crystal, space group, system, theory, remark, result
francium zinc phosphide (Fr4ZnP2), "R-3m, #166", "neutral antisite P on the Zn sublattice (P_Zn), supercell of 28 atoms", HSE, -, total spin magnetic moment of the cell 3 μ_B; largest local spin magnetic moment μ_spin 0.461 μ_B
Ga3AlP3As, "Pmm2, #25", "In substitutional on Ga (In_Ga) (site 3 of 3), substituted fraction x = 1/12", r²SCAN, -, cell length a 3.917 Å; unit-cell edge length b 3.915 Å; cell parameter along the c axis 11.07 Å; average distance from the dopant site to its 4 nearest neighbors 2.543 Å; ΔV_atom/V_atom 1.504 %
Sr6ZnBi2 intermetallic, "P31m, #157", "neutral vacancy on the Sr sublattice (V_Sr) (4-fold site), 27-atom supercell, referenced to the pure elements", GGA-PBEsol, -, E_form 0.7 eV
mercury zinc selenide (Hg2ZnSe3), "P3m1, #156", "neutral vacancy on the Se sublattice (V_Se) (next to 3 Hg and 1 Zn), 24-atom supercell, referenced to the pure elements", OFR2, -, E_form 1.8 eV
vanadium tantalum niobium carbide (VTa2NbC4), "R3m, #160", "(11-20) face, 7.7-Å-thick slab", HISS, -, calculated energy gap 0.0 eV
ScAgGa intermetallic, "Immm, #71", "(1 0 0) face, 4.5-Å-thick slab", HISS, -, calculated energy gap 0.0 eV
InAl3P2As2, Cm, -, HSE, -, calculated maximum gap around the Fermi energy 2.143 eV; calculated occupied-unoccupied gap 2.143 eV
barium osmium fluoride (BaOsF6), "R-3m, #166", -, SevenNet-l3i5+D3(BJ) (machine-learned potential), -, E_f -2.6 eV/atom
Cs2BaZnCdS4, "Cm, #8", -, B1WC, doubtful: it includes the strain energy of another functional's geometry, "energy of mixing ΔE_mix (reference states: Cs2BaZn2S4 and Cs2BaCd2S4, both in space group C2/m) 9.264 meV/atom"
Ge2HfTiO6, R3m, "(11-20) surface, 5.6 Å film", HISS, -, conduction band minimum below the vacuum level 2.7 eV
ZrAu2Al2 intermetallic, "P4/nmm, #129", "(1 0 0) face, 6.1-Å-thick slab", v2-sregTM, -, mean density of states in a window of roughly ±0.2 eV centred on E_F 0.666 states/eV per atom
SrSn5 intermetallic, "Immm, #71", -, r²SCAN, -, mean density of states in a window of roughly ±0.2 eV centred on E_F 0.434 states/eV per atom
chromium indium selenide (CrInSe3), "Cmc21, #36", -, HSE, -, largest local spin magnetic moment μ_spin 3.198 μ_B
V4Pd3 intermetallic, "P6/mmm, #191", -, r²SCAN+rVV10, -, mean density of states in a window of roughly ±0.4 eV centred on E_F 1.080 states/eV per atom
SnGeSi3, C2/m, "neutral Si vacancy (next to 1 Ge and 3 Sn), 30-atom cell", AM05, -, mean density of states in a window of roughly ±0.4 eV centred on E_F 0.203 states/eV per atom
Ba2AuO2Br, "R-3m, #166", "Te substitutional on Br (Te_Br), substituted fraction x = 1/4", r²SCAN+D3(BJ)-ATM, -, ΔE_sub 3.3 eV